Simulation summary

[PET-OMat-S+D3(BJ) (machine-learned potential)] Sb2SeTe2 (space group P2/m, #10): formation enthalpy = -0.16 eV per atom
[DFT (LDA)] CaZr5N6 (space group C2/m, #12) (remark: doubtful: it includes the strain energy of another functional's geometry): formation enthalpy = -2.34 eV per atom
[DFT-PBEsol] Cu3Ga3S2O4 (space group P-1, #2): formation enthalpy = -0.98 eV per atom
[rev-vdW-DF2] Ti4Pt2Si3Ge (space group Amm2) (remark: doubtful: it includes the strain energy of another functional's geometry): formation enthalpy = -0.80 eV per atom
[r2SCAN+rVV10] BaBi3 (space group Pm-3m, #221) (remark: doubtful: it includes the strain energy of another functional's geometry): formation enthalpy = -0.54 eV per atom
[BEEF-vdW] Mo2InGaO8 (space group Imm2, #44) (remark: doubtful: it includes the strain energy of another functional's geometry): formation enthalpy = -1.76 eV per atom
[DFT-HSE06] AuAg2S2 (space group I4/mmm, #139) (remark: doubtful: it includes the strain energy of another functional's geometry): formation enthalpy = -0.05 eV per atom
[r2SCAN+SOC] Sr2Pt2Sn (space group C2/c) (remark: doubtful: it includes the strain energy of another functional's geometry): formation enthalpy = -0.93 eV per atom